{"compound": "tetragonal (P42/nmc) ZrO₂:Na with Na at a cation-site fraction of 6.25% and compensating V_O at an O-site fraction of 4.69%", "system": "zero external stress, random alloy modelled by one Zr₃₀Na₂O₆₁ SQS", "method": "r2SCAN+rVV10", "mean Born dynamical charge of Na [e]": 1.12, "mean Born dynamical charge of Zr [e]": 5.36, "mean Born dynamical charge of O [e]": -2.67}